DFT results

decomposition of surface-bound MoO₂Cl₂ to surface-bound MoOCl₂ and O on Mo(321) with 7.2 coadsorbed CH₃ per nm², surface cell area 1.11 nm²
functional: harmonic transition-state theory on optB88-vdW//rev-vdW-DF2
remark: the same calculation in rev-vdW-DF2 missed its lab check on clean surfaces' barriers; the layer rearranges into a higher form than its reference, and a lower one may exist; the saddle has no imaginary mode on a rigid slab; the search may have missed a lower arrangement of the layer; may be too fast, as any rise to the separated fragments isn't counted
log₁₀ of the forward rate constant kf (s⁻¹) at 200 °C: 9.1
log₁₀ of the forward rate constant kf (s⁻¹) at 300 °C: 9.8
log₁₀ of the forward rate constant kf (s⁻¹) at 400 °C: 10.2

AlH(CH₃)₂I* → Al(CH₃)₂I* + H*, Al/Cu-terminated θ-CuAl₂(101)
functional: harmonic transition-state theory on RPBE//rev-vdW-DF2
remark: a bond is so stretched that an adsorbate may be little more than its pieces; the barrier may be far too high, as the path may not begin at the reactant's lowest pose; the path may not begin at the reactant's pose; no saddle was found on the path
log₁₀ of the forward rate constant kf (s⁻¹) at 200 °C: 9.7
log₁₀ of the forward rate constant kf (s⁻¹) at 300 °C: 10.4
log₁₀ of the forward rate constant kf (s⁻¹) at 400 °C: 10.9

Rh(CH₃C(O)CHC(CH₂)O)(C₂H₄)₂(ads) → Rh(C₂H₄)₂(ads) + CH₃C(O)CHC(CH₂)O(ads) on Rh(100)
functional: harmonic transition-state theory on r2SCAN+rVV10//rev-vdW-DF2
remark: the same calculation in rev-vdW-DF2 missed its lab check on barriers; the barrier may be too low, as DFT didn't follow the whole path; the saddle is mainly another motion than the bond's breaking
log₁₀ of the forward rate constant kf (s⁻¹) at 200 °C: 7.0
log₁₀ of the forward rate constant kf (s⁻¹) at 300 °C: 7.9
log₁₀ of the forward rate constant kf (s⁻¹) at 400 °C: 8.6
log10 of the backward rate constant in site⁻¹ s⁻¹ at 300 °C and unit coverages: 2.1

reaction Ru(Me-amd)2(CO)2* → Ru(Me-amd)(CO)2* + Me-amd* on Ru(0001), Me-amd: N,N'-dimethylacetamidinate
functional: harmonic transition-state theory on r2SCAN+rVV10//rev-vdW-DF2
remark: the same calculation in rev-vdW-DF2 missed its lab check on barriers; DFT didn't follow the whole path
log₁₀ of the forward rate constant kf (s⁻¹) at 200 °C: 9.6
log₁₀ of the forward rate constant kf (s⁻¹) at 300 °C: 10.4
log₁₀ of the forward rate constant kf (s⁻¹) at 400 °C: 10.9

conversion of surface-bound N₂O to surface-bound NO and one N adatom on Ir(111) with acac preadsorbed at an areal density of 3.1 nm⁻², 1.61 nm² cell, acac: acetylacetonate
functional: harmonic transition-state theory on r2SCAN+rVV10//rev-vdW-DF2
remark: the same calculation in rev-vdW-DF2 missed its lab check on clean surfaces' barriers; an adsorbed state may be short-lived; the layer has a lower arrangement that the search missed; the barrier may be far too high, as the path may not begin at the reactant's lowest pose; the search may have missed a lower arrangement of the layer
log₁₀ of the forward rate constant kf (s⁻¹) at 200 °C: 2.4
log₁₀ of the forward rate constant kf (s⁻¹) at 300 °C: 4.3
log₁₀ of the forward rate constant kf (s⁻¹) at 400 °C: 5.6

reaction Ru(acac)2(CO)2* → Ru(acac)2(CO)* + CO* on Al-terminated RuAl(100), acac: acetylacetonate
functional: harmonic transition-state theory on RPBE//rev-vdW-DF2
remark: the barrier may be far too high, as the path may not begin at the reactant's lowest pose
log₁₀ of the forward rate constant kf (s⁻¹) at 200 °C: -13.4
log₁₀ of the forward rate constant kf (s⁻¹) at 300 °C: -8.9
log₁₀ of the forward rate constant kf (s⁻¹) at 400 °C: -5.7

loss of one H atom from adsorbed CH₃CH₂CH₃ to the surface, forming CH₃CHCH₃* and H*, on Al-terminated NiAl(100)
functional: harmonic transition-state theory on rev-vdW-DF2
remark: this method missed its lab check on barriers
log₁₀ of the forward rate constant kf (s⁻¹) at 200 °C: 4.1
log₁₀ of the forward rate constant kf (s⁻¹) at 300 °C: 5.4
log₁₀ of the forward rate constant kf (s⁻¹) at 400 °C: 6.4
log10 of the backward rate constant in site⁻¹ s⁻¹ at 300 °C and unit coverages: 0.7
log10 of the reaction probability per incident gas molecule at 300 °C: -7.2

dissociation of adsorbed MoO₂Br₂ into adsorbed MoOBr₂ and O on Mo/Si-terminated tetragonal MoSi₂(110)
functional: harmonic transition-state theory on r2SCAN+rVV10//rev-vdW-DF2
remark: the same calculation in rev-vdW-DF2 missed its lab check on barriers; it probably has a faster way to split; no saddle, as the path falls straight to the products
log₁₀ of the forward rate constant kf (s⁻¹) at 200 °C: 12.1
log₁₀ of the forward rate constant kf (s⁻¹) at 300 °C: 12.2
log₁₀ of the forward rate constant kf (s⁻¹) at 400 °C: 12.3
log10 of the backward rate constant in site⁻¹ s⁻¹ at 300 °C and unit coverages: 8.4
log10 of the reaction probability per incident gas molecule at 300 °C: 0.0

reaction Co(Me-amd)2* → Co(Me-amd)* + Me-amd* on Si-terminated CoSi2(111) precovered with 2.0 Me-amd per nm², 1.49 nm² cell, Me-amd: N,N'-dimethylacetamidinate
functional: harmonic transition-state theory on optB88-vdW//rev-vdW-DF2
remark: the same calculation in rev-vdW-DF2 missed its lab check on clean surfaces' barriers; the layer rearranges into a higher form than its reference, and a lower one may exist; no saddle was found on the path; may be too fast, as any rise to the separated fragments isn't counted
log₁₀ of the forward rate constant kf (s⁻¹) at 200 °C: 11.3
log₁₀ of the forward rate constant kf (s⁻¹) at 300 °C: 11.6
log₁₀ of the forward rate constant kf (s⁻¹) at 400 °C: 11.8
decadic logarithm of the reactive sticking coefficient at 300 °C in the absence of blocking by the layer: 0.0